Computed values

PBEsol+SOC predicts that cadmium manganese silicide (CdMnSi) in P4/nmm, #129 (remark: not the ground state) has a magnetic moment per atom of 0.71 Bohr magnetons per atom. r²SCAN gives CdHg3MgSe5 in Imm2 (at 3 GPa) a V/N of 27.3 Å3/atom. HSE predicts that Sr2CuMnO3Se in P4/nmm, #129 has a calculated Eg of 0.00 eV. HSE gives potassium iron oxide (KFeO3) in Pm-3m, #221 (↑↑↓) an average DOS within approximately ±0.4 eV of the Fermi level of 0.278 states/eV per atom, a spin polarization near the Fermi level of -50.54 % and a maximum site-projected spin moment of 3.251 μ_B. MS0 predicts that C13H12Cl2N2OZn in P-1, #2 (remark: doubtful) has a conduction-band effective mass of 5.92 m₀. HSE12 gives intermetallic TiAg2Al5 in I4/mmm, #139 a V/N of 16.1 Å3/atom. r²SCAN predicts that intermetallic Cr2Co3 in I4/mmm, #139 (pressure: 10 GPa) has a calculated Eg of 0.00 eV. EV93 gives cadmium tin selenide (Cd3SnSe4) in I-42m, #121 a calculated Eg of 1.33 eV.